compound	space group	theory	formation enthalpy [eV per atom]
TaRuSr2O6	C2/m, No. 12	r2SCAN	-2.75